CaHfPd6 in P4/mmm, Na(Ca), 1-in-4 replacement by DFT (r2SCAN) -> unit-cell parameter a 4.036 angstrom, unit-cell edge length c 8.016 angstrom, doped-site bond distance d_avg, averaged over the 12 nearest neighbours 2.878 angstrom, volume change per atom -0.808 %
Rb4KF5 (100) surface in I4/m, 8.8 Å thick film by hybrid DFT (HSE06) -> IP 6.89 eV
Mn2TiS4 (010) surface in C2/m, 8.2 Å thick film by HSE03 -> calculated energy gap 0.00 eV
Y2FeCo3 in P6_3/mmc by SevenNet-l3i5 (machine-learned potential) -> bulk elastic modulus 82 GPa
CaMg2Ti2O7 in Imm2, neutral Ti vacancy, 24-atom cell by HLE16 -> net spin magnetization integrated over the cell 4 μ_B, largest local magnetic moment (spin contribution) 0.900 μ_B
SnSi4 in Imm2, Sb substituting for Sn, 1 in 10 by PET-MAD-S 1.6 (machine-learned potential) -> substitution energy E_sub 0.20 eV
wurtz-stannite Ag2CdSiS4, Bi(Cd), 1-in-4 replacement by vdW-DF2 (remark: doubtful: it includes the strain energy of another functional's geometry) -> substitution energy E_sub 1.81 eV
In2Al2NP3 in P3m1, neutral N vacancy, 32-atom cell by hybrid DFT (HSE06) -> calculated HOMO-LUMO gap 0.000 eV
Y3Pt2AuZn3 (10-10) surface in P-62m, 12.6 Å thick film by DFT (r2SCAN) -> vacuum work function 3.36 eV
Ga6PAs5 in P-4m2, neutral V(Ga) (site 3 of 3), 24-atom cell, μi = μi(pure element) by DFT (PBEsol) -> formation enthalpy 3.66 eV
NbRh8 in I4/mmm by DFT (r2SCAN) -> unit-cell parameter a 8.139 angstrom, unit-cell edge length c 3.830 angstrom, volumetric mass density 11.99 g/cm³, mean nearest-neighbour distance 2.696 angstrom, minimum nearest-neighbour distance 2.682 angstrom
Ga3P2As in P3m1 by DFT (r2SCAN) -> calculated maximum gap around the Fermi energy 1.316 eV, calculated HOMO-LUMO gap 1.316 eV